How well do first-principles methods describe stannite-type Ag2ZnGeS4?

### Lattice constant c
| source | value | notes |
|---|---|---|
| HSE06 | 12.12 Å | calculated |
| r2SCAN | 12.12 Å | calculated |
| experiment | 10.332 Å | Cu2FeSnS4 type, powder XRD |
| experiment | 10.343 Å | tetragonal |

### Band gap
| source | value | notes |
|---|---|---|
| vdW-DF-cx | 0.47 eV | calculated |
| mBJ | 1.66 eV | calculated |
| rSCAN | 0.99 eV | calculated |
| TASK | 1.68 eV | calculated |
| HSE06 | 1.73 eV | calculated |
| optPBE-vdW | 0.46 eV | calculated |
| PBEsol | 0.46 eV | calculated |
| BEEF-vdW | 0.62 eV | calculated |
| PBE | 0.49 eV | calculated |
| r²SCAN-L | 0.85 eV | calculated |
| r2SCAN | 1.01 eV | calculated |
| DD-RSH-CAM with spin-orbit coupling | 2.17 eV | calculated |
| LDA | 0.41 eV | calculated |
| r²SCAN50 | 4.53 eV | calculated |
| experiment | 2.5 eV | tetragonal |

### Lattice constant a
| source | value | notes |
|---|---|---|
| r2SCAN | 5.321 Å | calculated |
| HSE06 | 5.361 Å | calculated |
| experiment | 5.75 Å | tetragonal |
| experiment | 5.746 Å | Cu2FeSnS4 type, powder XRD |